Computed values

Calculations on bixbyite In2O3 [Ia-3] (ε_biax = +2.4% in the (001) plane) with PBEsol yield a theoretical minimum vertical band gap of 0.865 eV. In the lab, In2O3 (Ia-3) shows an optical gap of 3.75 eV (direct, undoped).
With r²SCAN, we obtain for ZrWO4 [Pc] a density ρ of 8.492 g/cm3, an average nearest-neighbor distance ⟨d_NN⟩ of 2.045 Å, a lattice parameter a of 5.046 Å, a length of lattice vector b of 5.043 Å, a lattice parameter c of 5.331 Å and a lattice angle β of the conventional cell of 102.2 deg.
Calculations on Zn5S4Te [R3m] with HSE06 yield a theoretical minimum vertical band gap of 1.178 eV.
Calculations on Cu2GaAl3 [P-4m2] with HSE06 yield a mean density of states in a window of roughly ±0.2 eV centred on E_F of 0.246 states/eV per atom.
Calculations on CaAlIn5 [P4/mmm] with vdW-DF (remark: doubtful: it includes the strain energy of another functional's geometry) yield a heat of formation of -0.11 eV per atom.
With r²SCAN, we obtain for MoW2Ta2 [I4mm] (uniaxially strained by +1% along [100]) a mean density of states in a window of roughly ±0.2 eV centred on E_F of 0.492 states/eV per atom, a strain-induced change in total energy of 1.669 meV atom⁻¹ and a σ (uniaxial, tension positive) of 3.245 GPa.
Calculations on In2GaAs2Sb [Cm] with HSE06 (remark: doubtful: it includes the strain energy of another functional's geometry) yield a heat of formation of -0.31 eV per atom.
Calculations on Ga2ZrLuLa [I-4m2] (pressurized to 4 GPa) with HSE06 yield a volume of 23.9 A^3/atom.
Calculations on CoLaSi [I41md] with HSE06 yield a volume of 19.9 A^3/atom.
With HSE06, we obtain for Al4Ga3Ba [P4/mmm] a theoretical energy gap of 0.00 eV.
With PET-OMat-S (machine-learned potential), we obtain for AlBN2 [P-4m2] (pressurized to 5 GPa) an orientation-averaged phonon thermal conductivity at 300 K of 133.1 W m-1 K-1, a phonon thermal conductivity perpendicular to the c-axis at 300 K of 151.7 W m-1 K-1, a phonon thermal conductivity along the c-axis at 300 K of 95.89 W m-1 K-1 and a mean phonon thermal conductivity κ_ph at 300 K, excluding phonon-isotope scattering of 136.8 W m-1 K-1.
With PET-OMAD-S (machine-learned potential), we obtain for Au3Ca2Si [Pmm2] a bulk modulus B_0 of 66 GPa.